Q: What does LDA give for Zn and Si co-doped wurtzite AlN (16.7% and 16.7% of cation sites, respectively) ((0001) film, equibiaxial strain -2%, one SQS realization, cell contents Al$_{32}$Zn$_8$Si$_8$N$_{48}$) (remark: the same calculation in r2SCAN+rVV10 missed its lab check)?
A: The optical permittivity perpendicular to c is 4.72 and the optical permittivity along c is 5.01.

Task: estimate the r2SCAN on HSE06 geometries result for O at an interstitial site in 4H-carborundum (P6$_3$mc) (4H polytype, charge +1, spin 1/2, about Cs symmetry, nucleus: C with 4 Si at 1.85 to 1.90 Å, 2.78 Å from the atom with the most spin, mean of 2 alike) (remark: in a test radical the isotropic part was over 25% off the all-electron value).
Answer: isotropic ¹³C hyperfine coupling a 20.6 MHz and axial ¹³C hyperfine coupling b (A∥ = a + 2b) 3.66 MHz

Q: What does RPBE//rev-vdW-DF2 give for the reaction Ta(NH2)* → Ta(NH)* + H* on N-terminated ε-TaN(10-11) (remark: this method puts whole depositions too far uphill)?
A: The reaction energy (each species adsorbed separately) is -0.86 eV.

Q: What does r2SCAN+rVV10//rev-vdW-DF2 give for SiH3I adsorbed on Ni-terminated δ-Ni2Si(100) (axes b < a < c) (remark: the same calculation in rev-vdW-DF2 missed its lab check)?
A: The adsorption energy (negative if bound) is -2.61 eV and the formation energy (against SiH4(g), HI(g) and H2(g)) is -3.31 eV.

Q: What does HSE06 on r2SCAN+rVV10 geometries give for vacancy-compensated Ga-doped Pca2₁ Hf$_{0.5}$Zr$_{0.5}$O$_2$, Ga on 6.25% of cation sites and vacancies on 1.56% of O sites ((111) film, 0% biaxial strain, Hf$_{15}$Zr$_{15}$Ga$_2$O$_{63}$ SQS cell, homogeneous polarization switching via the tetragonal phase) (remark: the tetragonal structure is distorted)?
A: The calculated band gap (at the transition state) is 5.2 eV.

Q: What does GGA-PBEsol give for wurtzite AlN with 4.17% B on the cation sublattice ((0001) thin film, +1% epitaxial strain, one Al$_{46}$B$_2$N$_{48}$ SQS supercell, lowest unconstrained path found for ferroelectric switching of 48 f.u.) (remark: not checked against measurements)?
A: The switching barrier is 80.7 meV per formula unit.

Q: What does r²SCAN give for crystalline InP (F-43m) containing 6.25 Bi_P impurities per hundred P sites (1.2×10²¹ cm⁻³) (charge-neutral periodic doping, cell fixed to the undoped r2SCAN+rVV10 lattice, dopant site symmetry -43m) (remark: not checked against measurements)?
A: The mean nearest-neighbor distance of Bi is 2.784 Å, the displacement of Bi from the lattice site is 0.00 Å and the mean nearest-neighbor distance of the replaced atom in the undoped host is 2.549 Å.

Q: What does RPBE//r2SCAN+rVV10 give for the reaction Hf* + 4 Hacac(g) → Hf vacancy holding 4 H + Hf(acac)4(g) at a top Hf atom (originally bonded to 5 O) on pristine amorphous HfO$_2$ surface (1.19 nm² slab cell) (remark: r2SCAN+rVV10 missed its lab check on which materials etch; one patch of a glass that a learned potential made)?
A: The overall reaction energy per atom removed is -1.95 eV.

Q: What does RPBE//rev-vdW-DF2 give for Al(EtCp)I2 adsorbed on Al/Co-terminated CoAl(110) (remark: the same calculation in rev-vdW-DF2 missed its lab check; a bond is so stretched that an adsorbate may be little more than its pieces; some starts fell apart, so it may be short-lived)?
A: The adsorption energy (negative if bound) is -1.69 eV and the formation energy (against Al(s), CH4(g), HI(g) and H2(g)) is 4.40 eV.

Task: estimate the HSE result for interstitial H at the interfaces of SiO$_2$ with both polar surfaces of 4H-SiC (7.0 Å into the 4H-SiC from interface 2, the C face, (000-1), of 4H-SiC against SiO2, bonded to 1 C + 1 Si at charge +1, bonded to 4 Si at charge -1) (remark: one site in one model; a metastable level; this method missed its lab check; includes rebonding).
Answer: vertical level above valence band of 4H-SiC (charge 0 to +1) -0.20 eV, relaxation energy after the vertical transition (charge 0 to +1) 2.69 eV and mass-weighted displacement ΔQ between the charge states (+1/0) 3.3 amu^½ Å

Q: What does r2SCAN+rVV10//rev-vdW-DF2 give for MoHO$_2$Br* + H* -> MoO$_2$Br* + H$_2$* on Mo (110) (remark: the same calculation in rev-vdW-DF2 missed its lab check)?
A: The activation barrier from the separately adsorbed reactants is 1.26 eV.

Q: What does RPBE give for HBr on the bare nickel (111) surface (not dissociated, surface concentration 1.20E14 cm-2) (remark: the same calculation in r2SCAN+rVV10 missed its lab check; at best metastable, as a reacted form is lower in r2SCAN+rVV10)?
A: The adsorption energy (negative if bound) is -0.03 eV.

Task: estimate the LDA on r2SCAN geometries result for the (111) coherent twin boundary in zinc(II) selenide (F$\bar{4}$3m) (rotation twin, +3% strain along the plane normal (tension positive), mechanical work at that constant stress taken into account) (remark: not checked against measurements).
Answer: fault energy 7.7 mJ/m²

Task: estimate the rev-vdW-DF2//r2SCAN+rVV10 result for the reaction BuSH → SBu* + H* (by S-H scission, opening one of the surface's Si-O bonds; BuSH = butanethiol) on α-cristobalite SiO$_2$(101) slab with 4.9 Si-H terminations per nm² of surface (in-plane cell area 1.63 nm²) (remark: r2SCAN+rVV10 missed its lab check on barriers).
Answer: activation barrier (from the adsorbed state) 1.64 eV and transition-state energy (relative to the separated reactants) 1.27 eV

Task: estimate the HSE result for a defect pair of H at an interstitial site and a Ge dopant on a Si site in β-trisilicon tetranitride (charge 0, spin 1/2, about Cs symmetry, nucleus: N with 2 Si at 1.72 to 1.73 Å and 1 Ge at 1.88 Å, 1.88 Å from the atom with the most spin, mean of 2 alike) (remark: this charge is never the stable one).
Answer: principal ¹⁴N hyperfine value (smallest in size) 6.26 MHz, principal ¹⁴N hyperfine value (middle in size) 6.41 MHz, principal ¹⁴N hyperfine value (largest in size) 18.9 MHz and core-polarization part of the isotropic ¹⁴N hyperfine coupling -3.82 MHz

Task: estimate the rev-vdW-DF2 result for Al(CH$_3$)$_3$Cl* → Al(CH$_3$)$_3$* + Cl* on the Al-terminated θ-CuAl$_2$(001) surface (remark: this method missed its lab check; no saddle, as the path falls straight to the products).
Answer: energy of the proposed path's top above the adsorbed reactant 0.19 eV

Q: What does r2SCAN+rVV10 give for the reaction Si-O + H2O → Si-OH + H-O of one molecule with one Si-O bond in glassy Zn$_2$SiO$_4$ (at one 1.6 Å bond picked for a low transition state, with the attacked Si bonded to 4 O, and the leaving O to 1 Si and 1 Zn at an angle of 109° to the bond, with the molecule beside it, before it reacts) (remark: a learned potential made the glass; other bonds change too)?
A: The Bader charge of the attacked Si is 3.23 e, the Bader charge of the leaving O is -1.50 e, the Bader charge of the molecule's O is -1.32 e and the Bader charge of the transferred H is 0.67 e.

Q: What does transition-state theory on rev-vdW-DF2//r2SCAN+rVV10 give for the reaction [C4H9S]* + HfCl4 → Cl* + [C4H9S]HfCl3 at a full inhibitor layer of butanethiol (bound by BuSH + OH* → C4H9S* + H2O; 3.0 per nm²), less one molecule per cell, on hydroxylated ZrO$_2$($\bar{1}$11) in the monoclinic phase, with 4.5 bridging OH/nm² (supercell area 1.33 nm², p$_{gas}$ = 10 Pa) (remark: not checked against measurements; from a constrained structure, not a true saddle; the adsorbed product is only the whole precursor, with a bridging ligand; the products lie above the transition state; the top may be a constrained point on the way into the layer; with estimated vibrations)?
A: The log10 of the net rate per site in s⁻¹, ignoring competing reactions (150 °C) is -13.4, the log10 of the net rate per site in s⁻¹, ignoring competing reactions (250 °C) is -7.1 and the log10 of the net rate per site in s⁻¹, ignoring competing reactions (350 °C) is -2.8.

Q: What does r2SCAN+rVV10 give for zincblende Al$_{0.75}$Sc$_{0.25}$N with 2.08% of the cations replaced by Zn and 2.08% of the anions by O (zero stress, one Al$_{35}$Sc$_{12}$ZnN$_{47}$O special quasirandom structure (SQS))?
A: The mean Bader charge of Al is 2.48 e, the mean Bader charge of Sc is 1.87 e, the mean Bader charge of Zn is 1.06 e, the mean Bader charge of N is -2.32 e and the mean Bader charge of O is -1.52 e.

Q: What does rev-vdW-DF2 give for the dissociation step *CHCHCCHCHC → *CHCCHCHC + *CH on the (0001) facet of Co?
A: The C-C distance in the transition state (breaking bond) is 1.96 Å, the magnitude of the transition state's imaginary frequency (rigid slab) is 291 cm-1, the net Bader charge on the adsorbate in the transition state is -1.47 e and the zero-point correction to the forward barrier is -0.05 eV.

Q: What does B3LYP-D4/C-PCM give for the intermediate in the aqueous cleavage of the Si-C bond of Si(OH)3-CH2SiH3 (a cluster model of SiC or SiCO) by HF2⁻ (4 further explicit waters, etchant at 1 mol/L, associative path; at this point: adduct)?
A: The Si-C distance (bond to the leaving group) is 1.876 Å, the Si-F distance (new bond) is 1.813 Å and the angle between the new bond and the bond to the leaving group is 91 degrees.

Task: estimate the harmonic transition-state theory on RPBE//rev-vdW-DF2 result for the surface reaction SiCl$_3$N(CH$_3$)$_2$_ads → SiCl$_2$N(CH$_3$)$_2$_ads + Cl_ads on CoSi(100), Co/Si termination (remark: an adsorbed state has a lower form, perhaps behind a barrier; DFT didn't follow the whole path; the reactant is unbound in this method, so this means little).
Answer: log10 of the forward rate constant in s⁻¹ (200 °C) 5.8, log10 of the forward rate constant in s⁻¹ (300 °C) 6.7 and log10 of the forward rate constant in s⁻¹ (400 °C) 7.4

Q: What does ωB97X-D3(BJ) give for gaseous MgCl(OiPr)⁺ (doublet, cation of: chloro(isopropoxo)magnesium)?
A: The zero-point energy is 2.634 eV.

Task: estimate the ωB97X-D3(BJ) result for gaseous Mo(OMe)4⁺ (doublet, cation of: tetramethoxomolybdenum).
Answer: zero-point energy 4.590 eV